Simulation summary

Calculations on the reaction GaMe3 → GaMe2* + Me* (GaMe3 = trimethylgallium) at a full inhibitor layer of butanethiol (bound by BuSH → C4H9S* + ½ H2; 5.6 per nm²), less one molecule per cell, on bare TiN(100) surface (at a gas pressure of 10 Pa, in a 1.78 nm² simulation cell) with transition-state theory on optB88-vdW//r2SCAN+rVV10 (remark: not checked against measurements; from a constrained structure, not a true saddle; the inhibitors move aside, over an unknown barrier; the reference layer relaxed to a lower form; with estimated vibrations) yield a log10 of the rate constant of the reaction from the adsorbed state in s⁻¹ (250 °C) of -1.6. With transition-state theory on ωB97M-V//r2SCAN+rVV10, we obtain for H2O adsorbed on a full inhibitor layer of butyltrihydroxysilane (bound by Si(nBu)(OH)3 + OH* → SiC4H11O3* + H2O; 4.2 per nm²) on amorphous HfO2 with 6.7 OH/nm² (at a gas pressure of 10 Pa, in a 1.19 nm² simulation cell) (remark: r2SCAN+rVV10 missed its lab check on layers' densities and losses; one patch of a glass that a learned potential made; the reference surface relaxed to a lower form) a log10 of the equilibrium fractional coverage by the intact molecule, ignoring reactions (250 °C) of -4.5. Calculations on H2 adsorbed on a full inhibitor layer of (dimethylamino)trimethylsilane (bound by SiMe3(NMe2) → SiC5H14N* + ½ H2; 2.0 per nm²) on bare W(110) (1.48 nm² cell) with transition-state theory on r2SCAN+rVV10 (remark: this method missed its lab check on layers' densities and losses) yield a log10 of the prefactor of molecular desorption in s⁻¹ (250 °C) of 11.6, a log10 of the rate constant of molecular desorption in s⁻¹ (150 °C) of 12.2, a log10 of the rate constant of molecular desorption in s⁻¹ (250 °C) of 12.1, a log10 of the rate constant of molecular desorption in s⁻¹ (350 °C) of 12.0 and a log10 of the rate constant of molecular desorption in s⁻¹ (450 °C) of 12.0. With r2SCAN+rVV10, we obtain for bis(N,N'-diisopropylacetamidinato)manganese adsorbed on a full inhibitor layer of (dimethylamino)trimethylsilane (bound by SiMe3(NMe2) + H* → SiC3H9* + C2H7N; 2.8 per nm²) on amorphous SiO2 with 4.1 OH per nm² (1.45 nm² cell) (remark: one patch of a glass that a learned potential made; the slab has a lower form) a shortest distance from the molecule's N to an inhibitor's H of 2.44 Å, a height of the precursor's Mn above the undisturbed layer's top heavy atom of 2.5 Å and a net Bader charge of the adsorbed molecule of 0.02 e. With r2SCAN+rVV10, we obtain for the reaction HfCl4 → HfCl3* + Cl* at a full inhibitor layer of butylamine (bound by BuNH2 → C4H10N* + ½ H2; 6.1 per nm²) on bare Cu(111) (1.48 nm² cell) (remark: not checked against measurements; an inhibitor lifts off the surface, over an unknown barrier; from a constrained structure, not a true saddle; includes a rearrangement of the surface; the inhibitors move aside, over an unknown barrier; the top may be a constrained point on the way into the layer) a transition-state energy (relative to the separated reactants) of 0.42 eV and a shift of the transition-state energy by the inhibitor (inhibited less uninhibited surface, each at its best site) of 1.53 eV. Calculations on the reaction C4H7O2* + H2O → nPrCOOH + OH* at a full inhibitor layer of butanoic acid (bound by nPrCOOH → C4H7O2* + ½ H2; 6.3 per nm²) on clean Ru(0001) surface (at a gas pressure of 10 Pa, in a 1.57 nm² simulation cell) with transition-state theory on rev-vdW-DF2//r2SCAN+rVV10 (remark: r2SCAN+rVV10 missed its lab check on layers' densities and losses; includes a rearrangement of the surface; the saddle may be that of another motion) yield a Arrhenius activation energy of the reaction from the adsorbed state (250 °C) of 1.13 eV and a log10 of the rate constant of the reaction from the adsorbed state in s⁻¹ (250 °C) of 2.3.